DFT results

Calculations on CdRuPAs in R3m with GGA-PBE yield a mean atomic volume of 22.0 Å^3/atom.
With GGA-PBEsol, we obtain for Ca2SnSb in Amm2 (under biaxial strain of +2.4% in the (010) plane) a cell length a of 4.324 Å, a b of 4.632 Å, a unit-cell parameter c of 11.93 Å, a crystallographic density Dx of 4.458 g/cm3, an average nearest-neighbor distance of 3.134 Å and a d_min(Ca–first shell) of 3.209 Å.
With r²SCAN+D4, we obtain for In3GaN4 in Pm (+3% shear strain between [001] and [010]) a theoretical bandgap of 0.33 eV.
Calculations on TiNb3Li4 in Im-3m (under biaxial strain of -3% in the (111) plane) with GGA-PBEsol yield a theoretical bandgap of 0.00 eV.
Calculations on ordered In0.5Al0.25Ga0.25S0.25Se0.75 in P3m1 with HSE06@PBE yield a theoretical smallest direct gap of 1.317 eV.
With PET-OMat-S (machine-learned potential), we obtain for RuIrCo2 in C2/m (-0.8% uniaxial deformation along [010]) an E_strained − E_unstrained of 0.990 meV per atom and a uniaxial stress σ (positive in tension) of -3.164 GPa.
Calculations on ordered Na0.5Li0.5AsSe2 in Cm with GGA-PBEsol yield a formation energy from the elements of -0.52 eV atom⁻¹.
Calculations on Ti4IrNi3Si4 in Pm with r²SCAN+rVV10 yield a mean density of states in a window of roughly ±0.4 eV centred on EF of 0.566 states/eV per atom.
Calculations on ordered In0.2Ga0.4Al0.4As in I-4m2 (under biaxial strain of +3% in the (001) plane, other dimensions fixed) with PBE+D3(BJ) (remark: doubtful: the gap is so narrow that the bands may be inverted) yield an electron effective mass m* of 0.03 m_0.
With LDA, we obtain for PdCo2Si6 in P-3m1 a mean atomic volume of 13.2 Å^3/atom.
With EAM (force field), we obtain for AgCuAl2 in P-6m2 (-1.5% biaxial strain in the (0001) plane) (remark: doubtful: it relaxed to a cell whose proportions differ from the given one's by over 8%) a mean atomic volume of 15.4 Å^3/atom.
Calculations on ordered In0.25Ga0.75Te in P3m1 (+0.75% uniaxial deformation along [1-100]) with rVV10 yield a mean strain normal to the load axis of -0.246 %.
Calculations on ordered LuTa0.5Nb0.5O4 in Immm (-1.2% uniaxial deformation along [001]) with r²SCAN yield a cell length a of 6.422 Å, a b of 6.848 Å, a unit-cell parameter c of 6.947 Å, a crystallographic density Dx of 8.173 g/cm3, an average nearest-neighbor distance of 2.013 Å and a d_min(Ta–first shell) of 1.950 Å.
Calculations on Mg2Sn3O5 in R3m with rSCAN yield a theoretical bandgap of 0.00 eV.
Calculations on Bi4O3S3 in P2/m with r²SCAN yield a formation energy from the elements of -0.59 eV atom⁻¹.
Calculations on Ni9Pt2Co in P4/mmm with GGA-PBEsol yield a theoretical bandgap of 0.00 eV.
With PET-OMat-S (machine-learned potential), we obtain for ordered Sn0.125Si0.375Ge0.5 in Pmm2 (under biaxial strain of -4.5% in the (001) plane) an E_strained − E_unstrained of 36.98 meV per atom and a direction-averaged in-plane stress σip (positive for tension) of -5.852 GPa.
With GGA-PBEsol, we obtain for Al6PAs5 in Pm a vL (polycrystal) of 6.069 km s⁻¹, a polycrystalline transverse sound velocity of 3.404 km s⁻¹ and a θD^el of 399.6 K.
With HSE06@PBE, we obtain for ordered Al0.25Ga0.75P in P-43m (under biaxial strain of -2.4% in the (001) plane) a theoretical smallest direct gap of 2.057 eV.
Calculations on an isolated sheet of FePTe3 (+4% in-plane uniaxial strain perpendicular to the shortest lattice vector, other dimensions fixed) with LDA (remark: doubtful) yield a work function φ of 4.98 eV.
With GGA-PBEsol, we obtain for ordered In0.75Ga0.25As0.25Sb0.75 in Cm (-1.5% uniaxial deformation along [100]) a cell length a of 14.52 Å, a b of 4.474 Å, a unit-cell parameter c of 7.780 Å, a crystallographic density Dx of 5.695 g/cm3, an average nearest-neighbor distance of 2.640 Å and a d_min(In–first shell) of 2.644 Å.
Calculations on HfZr2NbO8 in P-4m2 (+1.5% biaxial strain in the (110) plane) with PET-OMat-S (machine-learned potential) yield an E_strained − E_unstrained of 5.201 meV per atom and a direction-averaged in-plane stress σip (positive for tension) of 4.763 GPa.
Calculations on ordered Hf0.5Ti0.5O2 in P2_1/c (-1% uniaxial deformation along [100]) with GGA-PBEsol (remark: without LO-TO splitting) yield a highest Γ-point phonon frequency of 796 1/cm.
With PET-MAD-S 1.6 (machine-learned potential), we obtain for B19′ NiTi (under biaxial strain of -1.5% in the (010) plane) an E_strained − E_unstrained of 3.052 meV per atom and a direction-averaged in-plane stress σip (positive for tension) of -2.451 GPa.